Computed values

Q: What does r2SCAN+rVV10 give for Rb2LiUS4 [P2/m, #10]?
A: The lithium electric field gradient (Vzz) is 0.033 ×10²¹ V/m², the quadrupole asymmetry parameter for lithium is 0.69, the Li NQCC (absolute value) is 0.032 MHz and the highest-frequency Li NQR line is 0.017 MHz.

Q: What does r²SCAN give for V2WCr [Fm-3m, #225]?
A: The λ at the reflectance dip is 400 nm and the reflectance at the dip minimum is 56 %.

Task: estimate the r2SCAN+rVV10 result for Tl2NbCl6 [I4/mmm, #139].
Answer: absolute value of the spin moment μS at the Nb site (SOC included) 0.61 Bohr magnetons

Task: estimate the r²SCAN result for double perovskite strontium copper tellurate.
Answer: bulk modulus 133 GPa

Q: What does r²SCAN give for HfMoB2 [Amm2, #38]?
A: The enthalpy of formation is -0.77 eV/atom.

Task: estimate the r²SCAN result for Sc7Rh2Bi2 [Imm2, #44].
Answer: occupation n_6p per Bi atom 3.9 and DOS-weighted average of E − EF over occupied Bi 6p states -3.02 eV

Task: estimate the r2SCAN+rVV10 result for C12H16N2O5 [P-1].
Answer: occupation n_2p per C atom 2.7, centroid of the occupied C 2p PDOS (E_VBM = 0) -4.81 eV, occupation n_1s per H atom 0.6, centroid of the occupied H 1s PDOS (E_VBM = 0) -5.42 eV, occupation n_2p per O atom 4.7 and centroid of the occupied O 2p PDOS (E_VBM = 0) -3.53 eV

Q: What does r2SCAN+rVV10 give for RbSrVS4 [P2_1/m, #11]?
A: The second-order elastic constant C11 is 35.7 GPa, the second-order elastic constant C12 is 10.8 GPa, the second-order elastic constant C13 is 16.2 GPa, the second-order elastic constant C22 is 46.1 GPa, the second-order elastic constant C23 is 11.1 GPa and the second-order elastic constant C33 is 39.7 GPa.

Task: estimate the r²SCAN result for MgNi4As2 [P4_2/mnm, #136].
Answer: occupation n_3d per Ni atom 8.9, DOS-weighted average of E − EF over occupied Ni 3d states -2.09 eV, occupation n_4s per As atom 1.7, DOS-weighted average of E − EF over occupied As 4s states -12.62 eV, occupation n_4p per As atom 4.1 and DOS-weighted average of E − EF over occupied As 4p states -5.10 eV

Q: What does r²SCAN give for Cs2BaCu2H6 [C2/m, #12]?
A: The enthalpy of formation is -0.22 eV/atom.

Q: What does r²SCAN give for Ni15ZnSn4 [P4/mmm, #123]?
A: The Fermi-level DOS including spin-orbit effects is 0.61 per eV per atom.

Q: What does r²SCAN give for Ag5Ge [Cmmm, #65]?
A: The L* value is 88, the a* coordinate in CIELAB color space is 0.00, the colour coordinate b* is 3 and the CIELAB chroma C* is 3.

Task: estimate the r²SCAN result for CeCd11 [Pm-3m].
Answer: mean atomic volume 22.7 Å³/atom

Q: What does r2SCAN+rVV10 give for Ba6Se3SBr2 [C2/m, #12]?
A: The ωp is 3.23 eV, the root-mean-square Fermi velocity is 6.67 ×10⁵ m/s, the interconnect figure of merit ρλ is 32.3 ×10⁻¹⁶ Ω m², the minimum plasma energy ħω_p is 2.97 eV, the largest principal value of ωp is 3.41 eV and the ρ × λ (best axis) is 29.7 ×10⁻¹⁶ Ω m².

Q: What does r2SCAN shifted to the HSE06 gap give for Eu2Si5N8 [Pmn2_1, #31]?
A: The n (E ∥ a, λ = 589 nm) is 2.24, the refractive index n along [010] at λ = 589 nm is 2.16 and the refractive index nc at 589 nm is 2.32.

Task: estimate the r²SCAN result for BaAgGa2Ge [Imm2, #44].
Answer: electronic density of states at the Fermi level N(EF) 0.28 per eV per atom